Task: estimate the PBEsol result for trigonal ordered TaSn$_{0.5}$Si$_{0.5}$C$_2$ [P3m1] (3/3 SL).
Answer: average volume per atom 13.6 Å3/atom

Task: estimate the PBE0@PBE result for tetragonal ordered Sr$_{0.5}$Ba$_{0.5}$Hf$_{0.5}$Zr$_{0.5}$O$_3$ [P4/mmm] (2/2 SL).
Answer: computed bandgap 5.93 eV

Q: What does LDA give for tetragonal Ti$_2$PdPtGeSi [P$\bar{4}$m2] (2/2 SL)?
A: The formation energy per atom is -0.81 eV/atom.

Q: What does PBE give for trigonal HfTiMo$_2$CN$_3$ [P3m1] (1/1 SL)?
A: The formation energy per atom is -0.67 eV/atom.

Q: What does PBEsol give for wurtzite ZnSe?
A: The effective mass of electrons is 0.10 m0.
In the lab, ZnSe (zincblende, F-43m) shows an electron mass of 0.14 m_e (300 K).

Task: estimate the PBEsol result for tetragonal ordered Ba$_{0.5}$Sr$_{0.5}$WO$_3$ [P4/mmm].
Answer: mean density of states in a window of roughly ±0.4 eV centred on E$_F$ 0.330 states/eV per atom

Task: estimate the PBEsol result for SnGeSe2 [Cmc21].
Answer: formation energy per atom -0.32 eV/atom

Q: What does MACE-MPA-0 (machine-learned potential) give for Sc2TaNbO8 [P-1] (2 + 2 superlattice)?
A: The Voigt–Reuss–Hill shear modulus is 65.11 GPa, the VRH Young's modulus is 172.2 GPa, the VRH Poisson's ratio is 0.323, the polycrystalline longitudinal elastic wave velocity v$_l$ is 6.625 km s⁻¹, the v$_t$ (polycrystal) is 3.391 km s⁻¹ and the θ$_D$^el is 493.8 K.

Task: estimate the PBE result for a sheet of GeC (two layers, parallel, C over C).
Answer: E$_{vac}$ − E$_{CBM}$ 3.22 eV

Q: What does PBE+D3 give for a sheet of InTe (parallel bilayer, Te-on-In stacking)?
A: The computed smallest valence-to-conduction band gap at the same k-point is 1.068 eV.

Q: What does PBEsol give for monoclinic ordered PtSSe$_{0.5}$Te$_{0.5}$ [Pm]?
A: The mean density of states in a window of roughly ±0.4 eV centred on E$_F$ is 0.255 states/eV per atom.

Task: estimate the EAM (force field) result for CoNiPtCu3 [P3m1] (1 + 1 superlattice).
Answer: incompressibility 148 GPa